Computed values

Compound, Space group, Case, Method, Remark, Calculated widest gap near the Fermi level [eV], Calculated gap between filled and empty levels [eV], observed
BaSrAg₂Sb₂, "P3̄m1, no. 164", "As substitutional on Sb, 1/8 substitution", PBEsol0, -, 1.064, 1.064, -
ZnAs2F12, P-1, "Br substituting for F (site 6 of 6), 1 in 36", M05-2X, -, 6.785, 6.785, -
CdSe, "Fm3̄m, no. 225", -, B1WC, -, 0.344, 0.344, "CdSe (hexagonal, P63mc): band gap = 1.8 eV"
SrBi₂O₄, "C2/m, no. 12", "Lu substitutional on Sr, 1/4 substitution", HSE06+D3(BJ), -, 3.272, 0.000, -
ordered GaAs₀.₆₂₅Sb₀.₃₇₅, "P4̄, no. 81", -, HSE06, -, 0.952, 0.952, -
zircon-type BiVO₄, -, "Al substitutional on vanadium, 1/6 substitution", LC-ωPBE, -, 4.181, 0.000, -
BaSbGaS4, P21/m, -, DD-RSH-CAM, -, 3.361, 3.361, -
Mg2Mo3O8, P63mc, -, BEEF-vdW, doubtful: this method may have relaxed the cell to another structure than the given one, 0.856, 0.856, -